Crystal, System, Method, Remark, Result
a-HfO2 (6.7 OH/nm²), "O atom (bonded to H and C, and to Hf of the surface; donating an H bond to O) of intact adsorbed MeOH, adsorbed at a surface density of 0.84 × 10¹⁴ per cm²", r2SCAN ΔSCF on r2SCAN+rVV10 geometries, "not checked against measurements; one small patch, and a learned potential made the glass", ΔBE(O 1s) vs. O bonded to H and C in MeOH(g) -1.43 eV; initial-state part of the O 1s shift (relative to O bonded to H and C in gaseous MeOH) 0.61 eV; final-state (screening) part of the O 1s shift (relative to O bonded to H and C in gaseous MeOH) -2.04 eV
an O vacancy in amorphous InGaZnO4 of low density (5.53 g/cm³), mean over sites, HISS, a learned potential made the glass; not checked against measurements; in r2SCAN it would probably ionise first at most sites; a larger cell would probably lower r2SCAN's barrier at most sites, "lowest single-hop vacancy migration barrier, charge 0 2.17 eV"
isolated system of one neutral fluorine atom and one neutral barium atom, "lowest-energy electronic solution found, classical scattering integral over the repulsive part of the pair potential, F impact on Ba at rest, energy as E_lab", scalar-relativistic r2SCAN, not checked against measurements, nuclear stopping cross section at 114 eV 78.0 eV Å²; nuclear stopping cross section at 342 eV 147 eV Å²; nuclear stopping cross section at 1138 eV 244 eV Å²; nuclear stopping cross section at 3415 eV 339 eV Å²
"loss of one F atom from adsorbed CF2CCHC(CF2)O to the surface, forming CFCCHC(CF2)O* and F*, on Al-terminated CuAl2(001) (θ phase)", -, RPBE//rev-vdW-DF2, -, forward activation barrier from the adsorbed reactant 0.17 eV